DFT results

Ba5Sb2AsO (Cmc21); r²SCAN+rVV10; field gradient Vzz (As): 19.2 ×10²¹ V/m²; field gradient's asymmetry (As): 0.11; quadrupole coupling size (As): 145 MHz; highest NQR line (As): 72.5 MHz; field gradient Vzz (O): -2.45 ×10²¹ V/m²; field gradient's asymmetry (O): 0.39
In2Po3 (Imm2); r²SCAN+rVV10; field gradient Vzz (In): -5.87 ×10²¹ V/m²; field gradient's asymmetry (In): 0.31; quadrupole coupling size (In): 109 MHz; highest NQR line (In): 18.1 MHz
La3MgRh (C2/m); DFT (r2SCAN); field gradient Vzz (Mg): 0.38 ×10²¹ V/m²; field gradient's asymmetry (Mg): 0.95; quadrupole coupling size (Mg): 1.84 MHz; highest NQR line (Mg): 0.490 MHz; field gradient Vzz (Rh): 11.1 ×10²¹ V/m²; field gradient's asymmetry (Rh): 0.63
CsTlNiBr6 (P312); r²SCAN+U+rVV10; field gradient Vzz (Ni): 0.28 ×10²¹ V/m²; field gradient's asymmetry (Ni): 0.00; quadrupole coupling size (Ni): 1.10 MHz; highest NQR line (Ni): 0.548 MHz; field gradient Vzz (Br): -25.3 ×10²¹ V/m²; field gradient's asymmetry (Br): 0.73